Calculated properties

compound	case	theory	remark	result
near-interface C_O plus H in an a-HfO$_{2}$/a-InGaZnO$_{4}$ stack	6.7 Å deep in a-InGaZnO$_{4}$, measured from interface 1	HISS	one site in one model; shallow levels aren't counted; the passivant doesn't stay bonded at the defect; a nearby site is lower; a lower state of another sort isn't counted; includes a wider rearrangement of the stack	stable charge state q at E$_{F}$ = E$_{V}$ (amorphous InGaZnO$_{4}$) 7 e; q(E$_{F}$ = E$_{CBM}$), a-InGaZnO$_{4}$ -1 e
an O vacancy with 2 N in place of 2 O beside it near the interface of amorphous Al2O3 on amorphous InGaZnO4	0.6 Å into the amorphous Al2O3 from interface 1	DFT-HSE06	one site in one model; shallow levels aren't counted; involves a charge at which two N have bonded as N2 or its anion; includes a wider rearrangement of the stack	stable charge state q at E$_{F}$ = E$_{V}$ (amorphous InGaZnO$_{4}$) 6 e
C interstitial near the amorphous SiO$_{2}$/amorphous InGaZnO$_{4}$ interface	in a-InGaZnO$_{4}$, 1.4 Å from interface 2, nearest neighbours 1 Ga + 2 O (q = +2) and 2 O + 1 Zn (q = 0)	DFT-r2SCAN	one site in one model; shallow levels aren't counted; includes a wider rearrangement of the stack; the defect moves or rebonds away from this site	stable charge state q at E$_{F}$ = E$_{V}$ (amorphous InGaZnO$_{4}$) 2 e; q(E$_{F}$ = E$_{CBM}$), a-InGaZnO$_{4}$ 0.00 e